We ran G0W0@r2SCAN (with r2SCAN's spin-orbit coupling added) on ordered Mg0.25Zn0.75Se [P-43m] and found that its calculated lowest direct G₀W₀ quasiparticle gap including SOC is 2.94 eV and its calculated difference between the direct and fundamental band gaps (G0W0+SOC) is 0.00 eV.
When Cd2Zn3S5 [R3m] is calculated with G0W0@r2SCAN (with r2SCAN's spin-orbit coupling added), the calculated lowest direct G₀W₀ quasiparticle gap including SOC is 2.68 eV and the calculated difference between the direct and fundamental band gaps (G0W0+SOC) is 0.00 eV.
When MgHfO3 [R3c] is calculated with G0W0@r2SCAN (with r2SCAN's spin-orbit coupling added), the calculated lowest direct G₀W₀ quasiparticle gap including SOC is 7.65 eV and the calculated difference between the direct and fundamental band gaps (G0W0+SOC) is 0.00 eV.
When Ge2Sb2S5 [P-3m1] is calculated with G0W0@r2SCAN (with r2SCAN's spin-orbit coupling added), the calculated lowest direct G₀W₀ quasiparticle gap including SOC is 0.76 eV and the calculated difference between the direct and fundamental band gaps (G0W0+SOC) is 0.00 eV.
We ran G0W0@r2SCAN (with r2SCAN's spin-orbit coupling added) on smithsonite (ZnCO3) [R-3c] and found that its calculated lowest direct G₀W₀ quasiparticle gap including SOC is 7.88 eV and its calculated difference between the direct and fundamental band gaps (G0W0+SOC) is 0.96 eV.
We ran G0W0@r2SCAN (with r2SCAN's spin-orbit coupling added) on Ba2PbGeO5 [P21] and found that its calculated lowest direct G₀W₀ quasiparticle gap including SOC is 4.26 eV and its calculated difference between the direct and fundamental band gaps (G0W0+SOC) is 0.00 eV.
We ran G0W0@r2SCAN (with r2SCAN's spin-orbit coupling added) on Sr2SiS4 [P2_1/m] and found that its calculated lowest direct G₀W₀ quasiparticle gap including SOC is 5.08 eV and its calculated difference between the direct and fundamental band gaps (G0W0+SOC) is 0.20 eV.
When ordered HfSe1.5S1.5 [Pm] is calculated with G0W0@r2SCAN (with r2SCAN's spin-orbit coupling added), the calculated lowest direct G₀W₀ quasiparticle gap including SOC is 1.60 eV and the calculated difference between the direct and fundamental band gaps (G0W0+SOC) is 0.04 eV.
When LuAP (LuAlO3) is calculated with G0W0@r2SCAN (with r2SCAN's spin-orbit coupling added), the calculated lowest direct G₀W₀ quasiparticle gap including SOC is 8.66 eV and the calculated difference between the direct and fundamental band gaps (G0W0+SOC) is 0.00 eV.
When PdGeS3 [C2/m] is calculated with G0W0@r2SCAN (with r2SCAN's spin-orbit coupling added), the calculated lowest direct G₀W₀ quasiparticle gap including SOC is 2.54 eV and the calculated difference between the direct and fundamental band gaps (G0W0+SOC) is 0.29 eV.
We ran G0W0@r2SCAN (with r2SCAN's spin-orbit coupling added) on MgCdSi2P4 [I-4] and found that its calculated lowest direct G₀W₀ quasiparticle gap including SOC is 2.30 eV and its calculated difference between the direct and fundamental band gaps (G0W0+SOC) is 0.00 eV.
When CaIn2O4 [Fd-3m] is calculated with G0W0@r2SCAN (with r2SCAN's spin-orbit coupling added), the calculated lowest direct G₀W₀ quasiparticle gap including SOC is 4.10 eV and the calculated difference between the direct and fundamental band gaps (G0W0+SOC) is 0.00 eV.
We ran G0W0@r2SCAN (with r2SCAN's spin-orbit coupling added) on Tl2Hg3Se4 [C2/c] and found that its calculated lowest direct G₀W₀ quasiparticle gap including SOC is 2.00 eV and its calculated difference between the direct and fundamental band gaps (G0W0+SOC) is 0.08 eV.
We ran G0W0@r2SCAN (with r2SCAN's spin-orbit coupling added) on ordered Cd0.8Zn0.2S [I-4] and found that its calculated lowest direct G₀W₀ quasiparticle gap including SOC is 2.47 eV and its calculated difference between the direct and fundamental band gaps (G0W0+SOC) is 0.00 eV.
When Bi4Sb2S9 [C2/c] is calculated with G0W0@r2SCAN (with r2SCAN's spin-orbit coupling added), the calculated lowest direct G₀W₀ quasiparticle gap including SOC is 1.94 eV and the calculated difference between the direct and fundamental band gaps (G0W0+SOC) is 0.25 eV.
When 4H-SiC is calculated with G0W0@r2SCAN, the calculated lowest direct G₀W₀ quasiparticle gap including SOC is 4.70 eV and the calculated difference between the direct and fundamental band gaps (G0W0+SOC) is 1.24 eV.